Computed values

Compound	Symmetry	System	Theory	Result
HfZr2N4	Cmcm	electrons	HSE06 with spin–orbit coupling	maximum S²σ/τ at room temperature 5.4 ×10¹⁰ W/(m K² s); maximum S²σ/τ at 600 K 13 ×10¹⁰ W/(m K² s); maximum S²σ/τ at 900 K 22 ×10¹⁰ W/(m K² s)
O₉Pb₃Ti₂Zr	Pmm2	conduction electrons	r2SCAN with spin–orbit coupling	thermopower at 600 K for a doping level of 1e+18 cm⁻³ -690 μV K⁻¹; thermopower at 600 K for a doping level of 1e+19 cm⁻³ -492 μV K⁻¹; thermopower at 600 K for a doping level of 1e+20 cm⁻³ -293 μV K⁻¹; thermopower at 600 K for a doping level of 1e+21 cm⁻³ -98 μV K⁻¹